Calculations on a C atom (in C4H10AlO; bonded to 3 H and C; one of 2 alike) of the adsorbed product of the step AlMe2(OiPr) → AlMe(OiPr)* + Me* on bare Cu(111) surface (coverage = 1.14/nm2) with PBEsol ΔSCF on r2SCAN+rVV10 geometries (remark: its lab check passed, but had no case like this; the product may have lower forms) yield an EB(C 1s) (EF = 0, calibrated to one experimental line) of 284.61 eV.
With r2SCAN ΔSCF on r2SCAN+rVV10 geometries, we obtain for a C atom (bonded to 2 O and C) of intact adsorbed EtCOOH on OH-terminated anatase TiO2(001) (4.7 terminal OH nm⁻²) (coverage = 0.78/nm2) (remark: the real surface's full reconstruction is left out; less sure, as electrons probably drifted into a level that the hole pulls down) a C 1s BE (vs. E_vac of the adsorbate-free surface, one-point calibration to experiment) of 294.67 eV.
Calculations on a C atom (in C7H9Mn; bonded to 2 H and 2 C) of the adsorbed product of the step O-H* + Mn(EtCp)2 → O-Mn(EtCp)* + EtCpH on SiO2(101) (α-cristobalite, single SiOH: 4.9 nm⁻²) (coverage = 0.61/nm2) with PBEsol ΔSCF on r2SCAN+rVV10 geometries (remark: its lab check passed, but had no case like this; the product may have lower forms) yield a C 1s BE (vs. E_vac of the adsorbate-free surface, one-point calibration to experiment) of 290.12 eV.
Calculations on a C atom (in CH4AlO; bonded to 3 H and Al) of the adsorbed product of the step O-AlMe2* + H2O → O-AlMe(OH)* + CH4 (earlier: AlMe3 monomer binds at O-H and loses Me as CH4) on amorphous HfO2 with 6.7 OH per nm² (coverage 0.84 per nm²) with HSE06 ΔSCF on r2SCAN+rVV10 geometries (remark: its lab check passed, but had no case like this; one small patch, and a learned potential made the glass; the product may have lower forms) yield a C 1s BE (vs. E_vac of the adsorbate-free surface, one-point calibration to experiment) of 288.22 eV.